With G0W0@r²SCAN, we obtain for Ba2TiSnO6 (Fm-3m) a calculated target G0W0 bandgap for the scissors-shifted spectrum of 4.90 eV and a calculated electronic energy gap Eg in the G0W0 approximation of 4.90 eV. With r2SCAN meta-GGA, we obtain for 1T-TaS2 (P-3m1) a flat-surface absorptance averaged over the solar spectrum of 55 %, a plasmonic quality factor −ε1/ε2 at 633 nm of 0.16, a R(633 nm) of 45 % and a visible light transmittance of a film 10 nm thick of 58 %. Calculations on LiTc2B2 (P4/mbm) with isotropic Eliashberg theory in PBEsol yield an isotropic Eliashberg Tc of 0.0 K. Calculations on Mo3Se2S4 (Cmcm) with r²SCAN+rVV10 with independent particles and HSE06's gap, at long wavelengths yield a Δn(ω→0) in the IPA of 0.757 and a long-wavelength refractive index (IPA) of 3.48. Calculations on RbPd2Se3 (R-3m) with HSE06 hybrid DFT yield a calculated band gap of 1.24 eV. With r²SCAN+rVV10, we obtain for Pb3InS3Br (P3m1) a calculated band gap of 0.57 eV. Calculations on RhSn2 intermetallic (I4/mcm) (compare: structure) with RPBE against the same structure yield a RPBE energy relative to the lower-energy structure reported for its trial of 20 meV atom⁻¹. Calculations on LiV2ReO9 (lithium vanadium rhenium oxide) (P-3m1) with r2SCAN meta-GGA yield a cell volume per atom of 16.0 Å^3/atom.